Computed values

hydroxylated wurtzite ZnO(0001), with 5.6 bridging OH per nm², surface Zn atom (bonded to 4 O; 1.3 Å below the adsorbate-free surface's top heavy atom; one of 4 alike) beside reacted GaEt3 (split into C4H10Ga (on O) and C2H5 (on Zn)), coverage 0.92 per nm² by HSE06 ΔSCF on r2SCAN+rVV10 geometries (remark: its lab check passed, but had no case like this; the slab has an unscreened polarization field; the slab's own field lowers the top's lines by roughly 0.2 eV against the substrate's; its calibration, in a metal, may not carry over; other products may be lower) -> EB(Zn 2p3/2) (adsorbate-free surface E_vac = 0, calibrated to one experimental line) 1024.54 eV